First-principles data

PdPtIn2 [P4/mmm] by DFT-HSE06 → density of states within about 0.4 eV of the Fermi level 0.291 states/eV per atom, energy of mixing from PdIn and PtIn in the Pm-3m structure -9.528 meV/atom
Au3AgSn2 [Cmcm, orthorhombic], (010) face, 7.6 Å thick by DFT-PBEsol → work function 4.1 eV
Cu4MnSe4 [I-42m, tetragonal] by PET-OMat-S (machine-learned potential) → shear modulus (Hill average) 21.78 GPa, Young's modulus (Hill average) 58.46 GPa, elastic constant C11 81.47 GPa, elastic constant C12 48.47 GPa, elastic constant C13 52.24 GPa, elastic constant C33 87.67 GPa
Lu2MoO6 [I-42m, tetragonal], (101) face, 3.9 Å thick by DFT-PBEsol → theoretical band gap 3.4 eV